First-principles data

PBEsol gives Cl in an interstitial position in Ag (space group Fm3̄m, No. 225) (remark: not checked against measurements) a formation energy relative to that of Cl's most stable site of 2.23 eV.

r²SCAN predicts that HfO₂:Ti (37.5 cat%) in the monoclinic P21/c phase (unstressed, disorder represented by a single Hf₂₀Ti₁₂O₆₄ quasirandom cell) (remark: not checked against measurements) has a calculated band gap (counting any defect levels) of 3.06 eV.

binary-encounter-Bethe (BEB) theory on Hartree-Fock orbitals with an ωB97M-V threshold gives gaseous ZrCl2(NH2)2 (name: diamidodichlorozirconium) (remark: not checked against measurements; Hartree-Fock's electronic state may differ from DFT's) an electron-impact ionization rate coefficient (Maxwellian electrons, kT = 2 eV) of 2.8e-16 m³/s, an electron-impact ionization rate coefficient (Maxwellian electrons, kT = 3 eV) of 2.7e-15 m³/s, an electron-impact ionization rate coefficient (Maxwellian electrons, kT = 5 eV) of 1.9e-14 m³/s and an electron-impact ionization rate coefficient (Maxwellian electrons, kT = 10 eV) of 1e-13 m³/s.

optB88-vdW//rev-vdW-DF2 gives the reaction CFO* → CO* + F* on Mo(110) (remark: the same calculation in rev-vdW-DF2 missed its lab check) an activation barrier from the adsorbed reactant of 0.14 eV.

transition-state theory on rev-vdW-DF2//r²SCAN+rVV10 predicts that the reaction InCp → In* + C5H5* (InCp = (cyclopentadienyl)indium) on bare TiN(100) (1.16 nm² cell, gas at 10 Pa) (remark: this method missed its lab check on sticking probabilities; a lower path may exist; its electronic state is in doubt; the product can fall back, so it assumes a further step that takes 1 s) has a log10 of the net rate per site in s⁻¹, ignoring competing reactions (150 °C) of -1.1, a log10 of the net rate per site in s⁻¹, ignoring competing reactions (250 °C) of -3.2, a log10 of the net rate per site in s⁻¹, ignoring competing reactions (350 °C) of -4.6 and a log10 of the net rate per site in s⁻¹, ignoring competing reactions (450 °C) of -5.6.

PBEsol gives P solute substituting for Ir at the edge dislocation with Burgers vector 1/2⟨110⟩ in Ir (space group Fm3̄m, No. 225) (slip vector 1/2⟨110⟩ on (111), line sense along ⟨112⟩, one defect per 9.4 Å of dislocation length) (remark: the same calculation in r2SCAN missed its lab check in other metals) a binding energy to the dislocation (positive if they attract) of 2.83 eV.

transition-state theory on r²SCAN+rVV10 gives the reaction MoO2Cl2 → MoO2Cl* + Cl* at a full inhibitor layer of aniline (bound by aniline → C6H6N* + ½ H2; 1.9 per nm²) on bare (0001) face of ruthenium (surface cell area 1.57 nm², p = 10 Pa) (remark: not checked against measurements; an upper limit; with estimated vibrations) a log10 of the net rate per site in s⁻¹, ignoring competing reactions (250 °C) of 4.2, a log10 of the net rate per site in s⁻¹, ignoring competing reactions (400 °C) of 4.2 and a log10 of the net rate per site in s⁻¹, ignoring competing reactions (550 °C) of 4.1.

transition-state theory with Eckart tunneling on CCSD(T)//ωB97X-D3(BJ) predicts that the exchange reaction RuCl₂(CO)₃(g) + BH₃(g) → RuHCl(CO)₃(g) + BH₂Cl(g) (remark: not checked against measurements; in ωB97M-V at 300 °C it's limited by collisions, so only an upper bound; overstated, as the saddle lies below the reactants; its basis overbinds saddles with such heavy atoms, so the barrier is probably too low) has a log10 of the rate constant in cm³ molecule⁻¹ s⁻¹ (100 °C, high-pressure limit) of -9.2, a log10 of the rate constant in cm³ molecule⁻¹ s⁻¹ (200 °C, high-pressure limit) of -9.2, a log10 of the rate constant in cm³ molecule⁻¹ s⁻¹ (300 °C, high-pressure limit) of -9.1 and a log10 of the rate constant in cm³ molecule⁻¹ s⁻¹ (400 °C, high-pressure limit) of -9.1.

transition-state theory on r²SCAN+rVV10 gives the reaction AlMe3 → AlMe2* + Me* (AlMe3 = trimethylaluminium) at a full inhibitor layer of (dimethylamino)trimethylsilane (bound by SiMe3(NMe2) + H* → SiC3H9* + C2H7N; 2.7 per nm²) on non-crystalline Al₂O₃ with 7.2 surface OH groups per square nanometer (surface cell area 1.11 nm², p = 10 Pa) (remark: not checked against measurements; a higher saddle may lie on the way; no saddle was found; one patch of a glass that a learned potential made; the product can fall back, so it assumes a further step that takes 1 s; the products lie above the transition state; the slab has a lower form; with estimated vibrations) a log10 of the net rate per site in s⁻¹, ignoring competing reactions (150 °C) of -18.3, a log10 of the net rate per site in s⁻¹, ignoring competing reactions (250 °C) of -17.8 and a log10 of the net rate per site in s⁻¹, ignoring competing reactions (350 °C) of -17.5.

r²SCAN+rVV10 + harmonic transition-state theory on rescaled rev-vdW-DF2 geometries and vibrations gives diffusion of subsurface O toward the Ni/Si-terminated NiSi(111) surface (axes b < a < c, 1.3 O atoms/nm², from its most stable site 2.15 to 4.3 Å deep to that up to 2.15 Å deep) (remark: not checked against measurements; a lower minimum on the inner side makes the barrier from there higher; rough, as the saddle is mainly a motion of other atoms; the saddle leads to a state with a displaced host atom) a log10 of the rate constant in s⁻¹ (200 °C) of 5.4, a log10 of the rate constant in s⁻¹ (300 °C) of 6.7 and a log10 of the rate constant in s⁻¹ (400 °C) of 7.6.

LAK on r²SCAN geometries predicts that an In atom (neighbours O at 2.09, 2.09, 2.13, 2.14 and 2.21 Å; nearest metal Ga at 3.04 Å; 5.07 Å from the defect) at an O vacancy (charge +1; the missing O was bonded to 3 In and 1 Zn; nearest metals In at 2.1 Å, Zn at 2.2 Å, In at 2.6 Å, In at 3.1 Å and In at 3.3 Å) in amorphous InGaZnO4 (cooled at 3 K/ps) (remark: a learned potential made the glass; it may ionize in a larger cell; this form is never the stable one in HSE06) has a net s spin on the atom (in its PAW sphere) of 0.009 electrons, a net p spin on the atom (in its PAW sphere) of 0.003 electrons and a net d spin on the atom (in its PAW sphere) of 0.000 electrons.

HSE06 on r²SCAN geometries predicts that an O atom (bonded to 4 In; 2.40 Å from the defect) at interstitial H (charge -1; as H on metal; nearest metals In at 1.9 Å, In at 1.9 Å, In at 2.7 Å, In at 2.7 Å and In at 3.4 Å) in non-crystalline In₂O₃ (remark: such values missed their lab check; a learned potential made the glass; usually not the lowest form at this charge; includes a lasting rearrangement of the glass) has a quadrupole coupling C_Q of ¹⁷O of -1.54 MHz.

optB88-vdW//rev-vdW-DF2 predicts that the dissociation of adsorbed SiH₃SiHSiH₃ into adsorbed SiH₃SiH and SiH₃ on the Si-terminated C54 TiSi₂(111) surface (remark: not checked against measurements) has a reaction energy (each species adsorbed separately) of -0.05 eV.

transition-state theory on HSE06-D3(BJ)//r²SCAN+rVV10 gives the reaction O-H* + HfCp(OMe)3 → O-Hf(C5H5)(OMe)2* + MeOH (HfCp(OMe)3 = (cyclopentadienyl)trimethoxohafnium) on amorphous HfO2 with 6.7 OH per nm² (1.19 nm² cell, gas at 10 Pa) (remark: r2SCAN+rVV10 missed its lab check on sticking probabilities; one patch of a glass that a learned potential made) a Arrhenius activation energy of the reaction from the adsorbed state (250 °C) of 0.77 eV, a log10 of the rate constant of the reaction from the adsorbed state in s⁻¹ (250 °C) of 6.3 and a log10 of the reaction probability per collision (250 °C) of 0.0.

ωB97M-V//ωB97X-D3(BJ) gives the exchange reaction SiF₄(g) + AlCl₃(g) → SiClF₃(g) + AlCl₂F(g) (remark: not checked against measurements) a reaction enthalpy at 298 K of 29.7 kJ/mol, a Gibbs energy of reaction at 100 °C and 1 bar of 21.7 kJ/mol, a Gibbs energy of reaction at 200 °C and 1 bar of 19.5 kJ/mol, a Gibbs energy of reaction at 300 °C and 1 bar of 17.2 kJ/mol and a Gibbs energy of reaction at 400 °C and 1 bar of 15.0 kJ/mol.

rev-vdW-DF2//r²SCAN+rVV10 predicts that the etch step (*Si)2(*SiF)SiF + HF(g) → (*Si)2SiF2 + *SiHF (HF breaking the Si-Si dimer bond) on Si(100)-(2×1) slab fully F-capped at the dimers, one F per dimer atom (1.18 nm² surface cell) (remark: not checked against measurements) has an adsorption energy before reaction (negative if bound) of -0.24 eV and a reaction energy (from the separated reactants to the product) of -1.47 eV.

rev-vdW-DF2 predicts that CH₃CH(CH₃)CH₃* → CH₃CH(CH₂)CH₃* + H* on Al/Ni-terminated NiAl(110) has a C-H distance in the transition state (breaking bond) of 1.67 Å, a magnitude of the transition state's imaginary frequency (rigid slab) of 962 cm-1, a net Bader charge on the adsorbate in the transition state of -0.26 e and a zero-point correction to the forward barrier of -0.16 eV.

PBE0-D3(BJ)/SMD//B3LYP-D4 with no outer waters predicts that the aqueous conversion of [In(HO2)3(H2O)3] (octahedral, singlet, ligand bound by 3 O, protonated at O ×3) to [In(HO2)3(H2O)2] (trigonal bipyramidal, singlet, ligand bound by 3 O, protonated at O ×3) (balanced by liquid water; ligand, in any protonation state: peroxide) (remark: not checked against measurements) has a standard Gibbs energy change at 25 °C of 1.4 kJ/mol.

r²SCAN+rVV10 gives the etch step *AlCl2 + *Cl → AlCl3(g) (the Al is an adatom, and takes Cl from the terrace) on RuAl(110) with 6.0 Cl per nm² on its terrace (1.00 nm² cell) (remark: not checked against measurements; its electronic state is in doubt; r2SCAN+rVV10's magnetism here may be an artefact) an activation barrier of 0.22 eV and an overall barrier (largest rise from any state to a later one, desorption included) of 2.46 eV.

r²SCAN predicts that an O vacancy filled by one H in amorphous In-Ga-Zn oxide, In:Ga:Zn atomic ratio 10:1:1 (site-averaged value) (remark: a learned potential made the glass; not checked against measurements; leaves out levels buried in the valence band, so may be too shallow; some of its traps are shallow in r2SCAN, and may ionise in a larger cell) has a filled Kohn-Sham defect level relative to the conduction band minimum (charge -1) of -0.01 eV.

PBEsol on HSE06 geometries gives N on O's site next to N on O's site in alpha-quartz SiO2 (space group P3221) (charge +1, spin 1/2, about C1 symmetry) a net spin on all the N atoms of 0.86 electrons, a net spin on all the O atoms of 0.10 electrons and a net spin on all the Si atoms of 0.03 electrons.

ωB97X-D3(BJ) gives gaseous Zn(OAc) (name: (acetato)zinc) a Zn-O distance (center to ligand) of 2.083 Å and a O-Zn-O angle of 64 degrees.

B2GP-PLYP-D3(BJ)//ωB97X-D3(BJ) gives the gas-phase dissociative ionization e⁻ + HfMe(NMe2) → HfMe⁺ + NMe2 + 2 e⁻ (remark: not checked against measurements; the spin-orbit correction may lower a closed shell slightly too much) a thermochemical threshold energy at 0 K of 10.49 eV.

r²SCAN ΔSCF on r²SCAN+rVV10 geometries predicts that a C atom (bonded to 3 H and Ga; one of 2 alike) of gaseous isopropoxodimethylgallium (GaMe2(OiPr)) (molecule in vacuo) (remark: its lab check passed, but lacked some of these elements) has a core-level C 1s binding energy (from the vacuum level, calibrated to one measured line) of 289.82 eV, a core-level C 1s binding-energy shift (relative to C bonded to 4 H in gaseous CH4) of -1.02 eV, an initial-state part of the C 1s shift (relative to C bonded to 4 H in gaseous CH4) of 0.08 eV and a final-state (screening) part of the C 1s shift (relative to C bonded to 4 H in gaseous CH4) of -1.10 eV.